First-principles data

Task: estimate the r2SCAN+rVV10 result for the reaction MoO2Cl2 → MoO2Cl* + Cl* (dissociative adsorption) on clean buckled-dimer Si(100)-p(2×2) (in-plane supercell area 1.18 nm²) (remark: not checked against measurements; a more strongly bound state lies off this path; an electron probably moves on adsorption; the surface has already gained unpaired spins).
Answer: adsorption energy before reaction (negative if bound) -2.64 eV

Q: What does RPBE//r2SCAN+rVV10 give for the reaction O-H* + InMe3 → O-InMe2* + CH4 (first ligand exchange) on OH-terminated amorphous SiO₂ (4.1 OH nm⁻²) (A_cell = 1.45 nm²) (remark: not checked against measurements; one patch of a glass that a learned potential made)?
A: The adsorption energy before reaction (negative if bound) is 0.01 eV, the reaction energy (from the separated reactants to the separated products) is -1.32 eV, the reaction energy (from the separated reactants to the adsorbed products, before desorption) is -1.29 eV and the desorption energy of the gaseous product is -0.02 eV.